{"compound": "Ni₃N", "space_group": "P6₃22, no. 182", "method": "r²SCAN", "lattice parameter along the a axis [angstrom]": 4.573, "unit-cell parameter c [angstrom]": 4.241, "experiment": "a = 4.63, c = 4.31 Å"}
{"compound": "Ba₃In₂As₄", "space_group": "C2/m, no. 12", "system": "(010) facet, 8.8 Å film", "method": "PET-MAD-S 1.6 (machine-learned potential)", "surface energy [J/m^2]": 0.65}
{"compound": "CaYRh₄Sn₂", "space_group": "P-6m2, no. 187", "system": "(11-20) facet, 4.4 Å film", "method": "PBEsol+DMFT", "calculated E_g [eV]": 0.00}
{"compound": "Cr", "space_group": "Pm-3n, no. 223", "system": "substitutional Zr (Zr_Cr) (12-fold site), 1 in 32", "method": "r²SCAN", "lattice parameter along the a axis [angstrom]": 4.552, "mean dopant–neighbour distance over the 12 closest atoms [angstrom]": 2.655, "volumetric strain based on volume per atom [%]": 2.890}
{"compound": "GaSF", "space_group": "Pnnm", "system": "As substituting for S, 1 in 8", "method": "TASK", "cell spin magnetic moment [μ_B]": 1, "largest local spin magnetic moment μ_spin [μ_B]": 0.454}
{"compound": "InGa₅TeSe₅", "space_group": "Cm, no. 8", "method": "HSE12s", "calculated E_g [eV]": 1.63}
{"compound": "TiMo₂Si₆", "space_group": "C222, no. 21", "method": "HSE", "volume per atom [Å^3/atom]": 13.4}
{"compound": "ThN", "system": "thin (001)-oriented layer, about 13 Å thick, with Sc for the outermost Th", "method": "GGA-PBEsol", "calculated E_g [eV]": 0.00}
{"compound": "InGa3Al4P8", "space_group": "R3m", "system": "neutral P vacancy (site 8 of 8), 48-atom cell", "method": "DFT-LDA", "remark": "doubtful", "cell spin magnetic moment [μ_B]": 0.001, "largest local spin magnetic moment μ_spin [μ_B]": 0.000}
{"compound": "Cd2SSe", "space_group": "I41/amd", "system": "(110) surface, 3.9 Å film", "method": "r²SCAN", "valence band maximum below the vacuum level [eV]": 5.54}
{"compound": "Sr₂MgPt₂Sn₃", "space_group": "Cm, no. 8", "system": "(010) facet, 11.1 Å film", "method": "GGA-PBEsol", "work function Φ [eV]": 3.72}
{"compound": "Ba3Au", "space_group": "R-3m", "system": "(11-20) surface, 11.5 Å film", "method": "MVS", "work function Φ [eV]": 2.37}
{"compound": "IrIn₂", "system": "thin (110)-oriented layer, about 9 Å thick, with Zn for the outermost In", "method": "HSE", "work function Φ [eV]": 4.41}
{"compound": "Sc₃P₂", "space_group": "Pnma, no. 62", "method": "r²SCAN", "lattice parameter along the a axis [angstrom]": 6.944, "lattice parameter b [angstrom]": 3.774, "unit-cell parameter c [angstrom]": 14.43}
{"compound": "PbCdOCl₂", "space_group": "P2₁/c, no. 14", "system": "(010) facet, 12.0 Å film", "method": "HSE", "surface energy [J/m^2]": 0.14}
{"compound": "Rh₄CoAl₅", "space_group": "P4/mmm, no. 123", "system": "(101) facet, 11.6 Å film", "method": "GGA-PBEsol", "total magnetic moment per atom [μB/atom]": 0.00}
{"compound": "HfNi₂B₂", "space_group": "I4/mmm, no. 139", "system": "neutral vacant Ni site (Va_Ni), 25-atom cell", "method": "r²SCAN", "avg. 1NN radial relaxation around the defect (+ outward, − inward) [angstrom]": 0.013, "largest displacement of a host atom [angstrom]": 0.060}
{"compound": "V₅RuGa₂", "space_group": "P-4m2, no. 115", "method": "GGA-PBEsol", "electronic density of states near the Fermi level (within about 0.4 eV) [states/eV per atom]": 1.024}
{"compound": "In₅Ge", "space_group": "Cmmm, no. 65", "system": "(100) facet, 10.6 Å film", "method": "r²SCAN", "surface energy [J/m^2]": 0.33}
{"compound": "Sc₆P₃As₂Sb", "space_group": "P-1, no. 2", "system": "Hf on the Sc site (Hf_Sc) (next to 2 As, 3 P and 1 Sb), 1 in 18", "method": "r²SCAN", "lattice parameter along the a axis [angstrom]": 3.845, "lattice parameter b [angstrom]": 7.746, "unit-cell parameter c [angstrom]": 8.643, "mean dopant–neighbour distance over the 6 closest atoms [angstrom]": 2.713, "volumetric strain based on volume per atom [%]": -0.331}
{"compound": "HfZrS₂Te₂", "system": "neutral Hf on the Te site (Hf_Te) (next to 1 Hf and 2 Zr) in a sheet, 36-atom cell", "method": "r²SCAN", "distance between the outermost atomic planes [angstrom]": 4.042, "avg. 1NN radial relaxation around the defect (+ outward, − inward) [angstrom]": 0.222, "largest displacement of a host atom [angstrom]": 0.836}
{"compound": "V₃Pd₂", "space_group": "I4/mmm, no. 139", "method": "HSE", "electronic density of states near the Fermi level (within about 0.4 eV) [states/eV per atom]": 0.600}
{"compound": "BaMgLaBiO5", "space_group": "Imm2", "method": "optPBE-vdW", "m_h* (harmonic average over directions) [m0]": 1.720}
{"compound": "Ta₂NbWC₂", "space_group": "P3m1, no. 156", "system": "(11-20) facet, 6.2 Å film", "method": "vdW-DF3-opt2", "calculated E_g [eV]": 0.00}